DFT results

Calculations on ordered Al$_2$Te$_{1.5}$S$_{1.5}$ [Cm] with PET-OMat-S (machine-learned potential) yield a ΔH$_f$ of -0.77 eV/atom.

Calculations on KAuTe [P63/mmc] with MS0 (remark: doubtful: it includes the strain energy of another functional's geometry) yield a ΔH$_f$ of -0.76 eV/atom.

With SCAN, we obtain for Co7 Pt1 [Fm$\bar{3}$m] (remark: doubtful: it includes the strain energy of another functional's geometry) a ΔH$_f$ of -0.11 eV/atom.

Calculations on ordered ZnAs$_{1.25}$P$_{0.75}$ [P1] with r2SCAN meta-GGA yield a ΔH$_f$ of -0.24 eV/atom.

With r2SCAN meta-GGA, we obtain for SrScCuTe3 [P21/m] a ΔH$_f$ of -1.31 eV/atom.

Calculations on Ag2 Fe1 O8 Ru1 [I$\bar{4}$] with AM05 (remark: doubtful: it includes the strain energy of another functional's geometry) yield a ΔH$_f$ of -0.56 eV/atom.

Calculations on SrAuZn2Sn [I4mm] with r2SCAN meta-GGA yield a ΔH$_f$ of -0.49 eV/atom.

Calculations on Ti2 W5 [R$\bar{3}$m] with optB88-vdW yield a ΔH$_f$ of -0.08 eV/atom.